Calculated properties

Q: What does r2SCAN give for CsUBS4 (space group P21/m)?
A: The mean Bader basin volume (Cs) is 37.7 Å³, the mean Bader basin volume (U) is 19.3 Å³, the mean Bader basin volume (B) is 3.8 Å³ and the mean Bader basin volume (S) is 27.9 Å³.

Task: estimate the r2SCAN+U result for Sr4Nb3MoO12 (space group Im-3m).
Answer: log moment slope with log volume 0.96 and hydrostatic bulk modulus 178 GPa

Q: What does r2SCAN+U give for CaFe2Ti2(PO4)6 (space group R3)?
A: The shear modulus is 51.2 GPa, the Young's modulus is 120 GPa, the Poisson ratio is 0.17, the density is 3.10 g/cm³, the hydrostatic bulk modulus is 55.8 GPa and the universal anisotropy index is 0.62.

Q: What does r2SCAN give for γ-Cu3Sn (space group Fm-3m)?
A: The states at Fermi level with spin-orbit coupling is 0.21 per eV per atom.

Q: What does r2SCAN give for La2Pd6GeB (space group R-3m)?
A: The elastic constant (C11) is 180 GPa, the elastic constant (C12) is 96.8 GPa, the elastic constant (C13) is 98.8 GPa, the elastic constant (C33) is 159 GPa, the elastic constant (C44) is 41.1 GPa and the elastic constant (C14) is -12.1 GPa.

Q: What does r2SCAN give for TaRu2Rh (space group P4/mmm)?
A: The energy of formation is -0.4 eV per atom.

Task: estimate the r2SCAN+rVV10 result for Cs3Ag2BaBr9 (space group P-3m1).
Answer: energy of formation -1.4 eV per atom

Task: estimate the r2SCAN result for La2Rh3PdSn4 (space group P-4m2).
Answer: calculated band gap with spin-orbit coupling 0.00 eV

Q: What does r2SCAN give for ThPN3 (space group Cmcm)?
A: The electrons per atom (filled shells, Th 6d) is 1.6, the band centre from the valence band top (filled shells, Th 6d) is -3.03 eV, the electrons per atom (filled shells, Th 5f) is 0.6, the band centre from the valence band top (filled shells, Th 5f) is -1.72 eV, the electrons per atom (filled shells, P 3p) is 1.2 and the band centre from the valence band top (filled shells, P 3p) is -5.81 eV.

Q: What does r2SCAN give for CoIr3Ga4 (space group I4/mmm)?
A: The plasma frequency is 3.86 eV, the rms Fermi velocity is 5.43 ×10⁵ m/s, the resistivity times mean free path is 20.6 ×10⁻¹⁶ Ω m², the lowest plasma frequency is 3.40 eV, the highest plasma frequency is 4.64 eV and the resistivity times mean free path along best axis is 13.8 ×10⁻¹⁶ Ω m².

Task: estimate the r2SCAN result for FeGa3 (iron trigallide) (space group P42/mnm).
Answer: mean electron mass 1.40 electron masses

Q: What does r2SCAN shifted to the HSE06 gap give for Li2CdP4O12 (space group Pnma)?
A: The refractive index at long wavelengths is 1.59, the electronic permittivity is 2.54, the refractive index at 589 nm is 1.61, the birefringence at long wavelengths is 0.026, the birefringence at 589 nm is 0.026 and the Abbe number is 79.

Q: What does r2SCAN+U+rVV10 give for ordered Rb1.5Li0.5CoBr4 (space group P-3m1)?
A: The mean spins with what they induce (Co) is 3 μB.

Task: estimate the r2SCAN result for Sr2Ir3CuSn4 (space group P-4m2).
Answer: colour CIELAB (L*) 78, colour CIELAB (a*) 1, colour CIELAB (b*) 5 and colour CIELAB (C*) 5

Task: estimate the r2SCAN result for GdAsO3 (space group P21/c).
Answer: mean Bader basin volume (Gd) 14.6 Å³, mean Bader basin volume (As) 11.9 Å³ and mean Bader basin volume (O) 12.8 Å³

Task: estimate the r2SCAN+rVV10 result for C18H18OSi (space group P21).
Answer: nearest neighbours (H–C) 1.08 Å, nearest neighbours (C–O) 1.36 Å, nearest neighbours (C–C) 1.37 Å and nearest neighbours (H–Si) 1.49 Å

Q: What does r2SCAN give for La10Ge4N3 (space group I4/mmm)?
A: The resistivity times mean free path along worst axis is 43.4 ×10⁻¹⁶ Ω m².

Task: estimate the r2SCAN+rVV10 result for BaScGe (space group P4/nmm).
Answer: electrons per atom (filled shells, Ba 5p) 6.0, band centre from the Fermi level (filled shells, Ba 5p) -14.40 eV, electrons per atom (filled shells, Sc 3d) 1.8, band centre from the Fermi level (filled shells, Sc 3d) -1.76 eV, electrons per atom (filled shells, Ge 4s) 1.5 and band centre from the Fermi level (filled shells, Ge 4s) -8.42 eV

Task: estimate the r2SCAN+U result for Ca3UTi4O12 (space group Pm).
Answer: nearest neighbours (Ti–O) 1.94 Å, nearest neighbours (Ca–O) 2.34 Å and nearest neighbours (U–O) 2.36 Å

Q: What does r2SCAN give for Sr2Pt (space group Pnnm)?
A: The bulk modulus is 28 GPa.

Q: What does r2SCAN give for ScRh3Ge2 (space group P63/mmc)?
A: The volume is 15 Å³ per atom.

Q: What does r2SCAN give for La4InBi (space group C2/c)?
A: The nearest neighbours (La–La) is 3.14 Å, the nearest neighbours (In–In) is 3.24 Å, the nearest neighbours (La–In) is 3.35 Å and the nearest neighbours (La–Bi) is 3.42 Å.

Q: What does r2SCAN give for PdCuSn (space group I4mm)?
A: The resistivity times mean free path along worst axis is 10.5 ×10⁻¹⁶ Ω m².

Task: estimate the r2SCAN+rVV10 result for Ag2GeTe2Se (space group Cmc21).
Answer: electron density of states mass 0.087 m_e, effective density of conduction states at 300 K 6.4e+17 per cm³, distance to the next conduction band 0.67 eV, hole mass 0.81 m_e, hole density of states mass 1.2 m_e and effective density of valence states at 300 K 3.5e+19 per cm³